Computed values

formula; system; functional; remark; result
OH-terminated amorphous HfO2 (6.7 OH nm⁻²); reaction O-H* + APTES → O-Si(OEt)2(C3H8N)* + EtOH (APTES = (3-aminopropyl)triethoxysilane), slab cell with a surface area of 1.19 nm²; optB88-vdW//r2SCAN+rVV10; "r2SCAN+rVV10 missed its lab check on barriers; one patch of a glass that a learned potential made"; "activation barrier (from the adsorbed state) 1.04 eV; transition-state energy (relative to the separated reactants) -1.12 eV"
Si(111) terminated with one H per outermost Si atom; "etch step (*Si)SiF3 + HF(g) + NH3(g) → *SiH + NH3(g) + SiF4(g) (HF breaking the last Si-Si back bond, with NH3 as the proton's relay; once the site has reacted with 2 HF), A = 1.15 nm² per surface cell"; r2SCAN+rVV10; this method missed its lab check on barriers; "activation barrier (from the adsorbed state) 0.38 eV; transition-state energy (relative to the separated reactants) -0.57 eV; reverse barrier (from the adsorbed products) 1.59 eV; overall barrier (largest rise from any state to a later one, desorption included) 0.43 eV"
OH-terminated amorphous SiO2 (4.1 OH nm⁻²); reaction O-H* + MoOCl4 → O-MoCl4(OH)*, slab cell with a surface area of 1.45 nm²; rev-vdW-DF2//r2SCAN+rVV10; "r2SCAN+rVV10 missed its lab check on barriers; one patch of a glass that a learned potential made; the slab has a lower form"; "activation barrier (from the adsorbed state) 0.76 eV; transition-state energy (relative to the separated reactants) -0.02 eV"
otherwise clean Si(001)-2×1; reaction H* + Cl* → HCl(g) (recombinative desorption) at the two atoms of one dimer (Si-H and Ge-Cl), 2.36 nm² cell; r2SCAN+rVV10; "this method missed its lab check on barriers; no saddle was found"; activation barrier 2.31 eV